Within r²SCAN, Cu8Ga7WO16 (space group P1, No. 1) (remark: the magnetic order is undecided) is found to have a net magnetic moment μ of 0.07 μB/atom. Within the study of doping limits (r²SCAN, against HSE06's band edges), dmitryivanovite (monocalcium aluminate) is found to have a Fermi-level limit for hole doping, measured upward from the top of the valence band of 1.58 eV.